[DD-r2SCANH] Fr2NiHF3 (space group Fmm2, orthorhombic): calculated energy band gap = 7.30 eV
[HSE06 hybrid DFT] ordered Cd0.25Hg0.75Te (space group Amm2, orthorhombic): calculated energy band gap = 0.45 eV
[r2SCAN meta-GGA] Ba3Bi2 (space group P-3m1): calculated energy band gap = 0.48 eV
[DFT-LDA] BaPdAg2Ga4 (space group R-3m, rhombohedral): calculated energy band gap = 0.00 eV
[HSE06 hybrid DFT] CaLa2Ni2 (space group Cmmm, orthorhombic), (100) surface plane, 8.3 Å slab: calculated energy band gap = 0.00 eV
[HSE06 hybrid DFT] K3H2F (space group Immm, orthorhombic), (100) surface plane, 3.9 Å slab: calculated energy band gap = 3.73 eV
[HSE06 hybrid DFT] CoSI (space group C2/m, monoclinic), two-dimensional structure, 2-layer: calculated energy band gap = 1.46 eV
[HSE06 hybrid DFT] TaW3, (010) film, about 9 Å thick ({110} on the underlying cubic axes), with Mo for the outermost Ta: calculated energy band gap = 0.00 eV
[HISS] LiC2HO2 (space group P-1, triclinic), (010) surface plane, 9.4 Å slab: calculated energy band gap = 5.23 eV
[HSE06 hybrid DFT] RuZn4 (space group I4/m, tetragonal): calculated energy band gap = 0.00 eV
[HSE06 hybrid DFT] GeO (germanium monoxide) (space group Pmn2_1, orthorhombic): calculated energy band gap = 1.62 eV
[r2SCAN+rVV10] In2SnO5 (space group Cmcm, orthorhombic): calculated energy band gap = 1.98 eV